Simulation summary

InTa$_3$B$_8$ [P6/mmm] was studied in r²SCAN, where its computed electronic band gap equals 0.00 eV.

Within HSE12s, Si$_5$C [P3m1] (fixed Ge$_5$C cell) is found to have a computed electronic band gap of 0.00 eV.

Within r2SCAN+D3(BJ)-ATM, diphosphorus trisulfide [P2$_1$/c] is found to have a computed electronic band gap of 2.47 eV.

Hf3Te2 [I4/mmm] (+0.75% biaxial strain in the (001) plane) was studied in HSE06+D3(BJ), where its computed electronic band gap equals 0.00 eV.

Within revTPSS, Lu$_2$S$_2$Te [Immm] is found to have a computed electronic band gap of 1.71 eV.

Within HSE06, Zr$_2$VFe$_3$ [R$\bar{3}$m] (remark: doubtful) is found to have a computed electronic band gap of 0.00 eV.

La4Se5S [Pm] was studied in TPSS, where its computed electronic band gap equals 0.93 eV.

In$_3$AlP$_2$As$_2$ [Amm2] (uniaxial strain ε = +1% along [001]) was studied in DD-r2SCANH, where its computed electronic band gap equals 1.45 eV.

ScSbNi$_2$O$_6$ [R3] (-1% isotropic strain within the (11$\bar{2}$0) plane) was studied in evGW0@r2SCAN (remark: not the ground state; doubtful: the step to a band edge, which was taken from another method's bands, may not hold here), where its computed electronic band gap equals 4.36 eV.

YPdAs [F$\bar{4}$3m] (fixed YPdSb cell) was studied in LDA, where its computed electronic band gap equals 0.00 eV.

CoAsS4 [C2/m] was studied in rVV10 (remark: doubtful: the gap is so narrow that the bands may be crossed or inverted), where its computed electronic band gap equals 0.13 eV.

Within PBEsol, InGaAl3Sb5 [Imm2] is found to have a computed electronic band gap of 0.58 eV.

Within rVV10, TaCdI$_4$ [C2/m] is found to have a computed electronic band gap of 0.00 eV.

Within r²SCAN, BaTiNb$_2$O$_8$ [P$\bar{3}$m1] (uniaxial strain ε = +1.5% along [11$\bar{2}$0]) is found to have a computed electronic band gap of 3.37 eV.

HfTiNbN3 [I4mm] was studied in HSE06, where its computed electronic band gap equals 0.00 eV.

Within DD-PBE0, Cs$_2$CaTe$_2$ [Ibam] is found to have a computed electronic band gap of 3.76 eV.